Calculated properties

SiMe3(NMe2) adsorbed on W(110), with half a layer of O in threefold hollows (2×1), coverage 0.88 per nm², intact by r2SCAN+rVV10 (remark: not checked against measurements) -> electronic adsorption energy ΔE_ads, exothermic negative -0.85 eV
SiHCl3 adsorbate on a bare germanium (100) substrate, p(2×2) buckled-dimer surface, coverage 0.78 × 10¹⁴ cm⁻², molecular state by HSE06-D3//r2SCAN+rVV10 (remark: the same calculation in r2SCAN+rVV10 missed its lab check; at best metastable, as a reacted form is lower in r2SCAN+rVV10) -> electronic adsorption energy ΔE_ads, exothermic negative -0.68 eV
Ru(tmm)(CO)3 adsorbed on Al-terminated RuAl(100) precovered with 14.9 Al per nm², 1.61 nm² cell, tmm: trimethylenemethane by rev-vdW-DF2 (remark: this method missed its lab check on clean surfaces; the surface itself rearranges; an adsorbed state may be short-lived; the layer is metastable) -> adsorbate binding energy (negative = attractive) -1.67 eV
adsorbed CF4 on β-Si3N4(0001) with surface densities of 6.0 nm⁻² NH2 and 6.0 nm⁻² NH, coverage 0.67 × 10¹⁴ cm⁻², molecular state by rev-vdW-DF2//r2SCAN+rVV10 (remark: not checked against measurements) -> electronic adsorption energy ΔE_ads, exothermic negative -0.14 eV
aniline adsorbed on bare cubic TaN(100), distorted, coverage 0.65 × 10¹⁴ cm⁻², molecular state by r2SCAN+rVV10 (remark: this method missed its lab check; the thin slab distorts; the surface is metastable, as it has a lower form) -> electronic adsorption energy ΔE_ads, exothermic negative -2.34 eV
HfCl4 adsorbed on a free sheet of graphene, coverage 0.77 per nm², intact by RPBE-D3//r2SCAN+rVV10 (remark: not checked against measurements) -> electronic adsorption energy ΔE_ads, exothermic negative -0.42 eV
HI on the (0001) surface of ruthenium by optB88-vdW//rev-vdW-DF2 (remark: the same calculation in rev-vdW-DF2 missed its lab check; some starts fell apart, so it may be short-lived) -> adsorbate binding energy (negative = attractive) -0.77 eV
O3 on the (111) surface of platinum by optB88-vdW//rev-vdW-DF2 (remark: the same calculation in rev-vdW-DF2 missed its lab check) -> adsorbate binding energy (negative = attractive) -1.93 eV, formation energy w.r.t. H2O(g) + H2(g) 6.59 eV
Cu(hfac)2 adsorbed on Al-terminated θ-CuAl2(001) precovered with 1.6 CH3CH(CH2)CH3 per nm², 1.83 nm² cell, hfac: hexafluoroacetylacetonate by optB88-vdW//rev-vdW-DF2 (remark: the same calculation in rev-vdW-DF2 missed its lab check on clean surfaces; the surface itself rearranges; an adsorbed state may be short-lived; it may split as it lands; the layer has a lower arrangement that the search missed) -> adsorbate binding energy (negative = attractive) -6.69 eV, adsorption energy difference from the bare surface (positive if weaker) -0.09 eV
CoCp(CO)2 adsorbed on Si-terminated CoSi2(111) precovered with 1.3 Co(Cp) per nm², 1.49 nm² surface supercell by optB88-vdW//rev-vdW-DF2 (remark: the same calculation in rev-vdW-DF2 missed its lab check on clean surfaces; an adsorbed state may be short-lived) -> adsorbate binding energy (negative = attractive) -1.31 eV, adsorption energy difference from the bare surface (positive if weaker) 0.02 eV
OH adsorbed on hydroxylated anatase TiO2(001), with 4.7 terminal OH per nm², coverage 0.78 × 10¹⁴ cm⁻², molecular state by HSE06-D3//r2SCAN+rVV10 (remark: not checked against measurements; the real surface's reconstruction is left out) -> electronic adsorption energy ΔE_ads, exothermic negative -0.48 eV
atomic F adsorbed on Ir(211) precovered with 16.4 Si per nm², 1.09 nm² cell by optB88-vdW//rev-vdW-DF2 (remark: the same calculation in rev-vdW-DF2 missed its lab check on clean surfaces; the surface itself rearranges; the layer is metastable) -> adsorbate binding energy (negative = attractive) -5.61 eV, adsorption energy difference from the bare surface (positive if weaker) -1.39 eV
MeNCH2 adsorbed on α-cristobalite SiO2(101) with 4.9 single silanols per nm², coverage 0.61 × 10¹⁴ cm⁻², molecular state by r2SCAN+rVV10 (remark: this method missed its lab check) -> electronic adsorption energy ΔE_ads, exothermic negative -0.77 eV
WF6 adsorbate on non-crystalline Al2O3 with an areal density of 7.2 OH groups per nm², coverage 0.90 × 10¹⁴ cm⁻², molecular state by ωB97M-V//r2SCAN+rVV10 (remark: not checked against measurements; one small patch, and a learned potential made the glass; the surface is metastable, as it has a lower form; a bond of the surface opens) -> electronic adsorption energy ΔE_ads, exothermic negative -1.43 eV
aniline adsorbed on AlN(0001), with NH2 on three in four of the top Al atoms and NH3 on the rest, coverage 1.00 × 10¹⁴ cm⁻², molecular state by HSE06-D3//r2SCAN+rVV10 (remark: not checked against measurements; the slab has an unscreened polarization field) -> electronic adsorption energy ΔE_ads, exothermic negative -0.64 eV
Ti(NMe2)4 adsorbed on hydroxylated monoclinic ZrO2(-111), with 4.5 bridging OH per nm², coverage 0.75 × 10¹⁴ cm⁻², molecular state by r2SCAN+rVV10 (remark: not checked against measurements; a bond of the surface opens) -> electronic adsorption energy ΔE_ads, exothermic negative -1.71 eV